DFT results

## MgFeGaO4 [Imma, no. 74]
r²SCAN results
modulus of rigidity (G): 77 GPa
modulus of elasticity in tension: 202 GPa

## Sc4C3 [I-43d]
r²SCAN results
average volume per atom: 13.3 Å^3/atom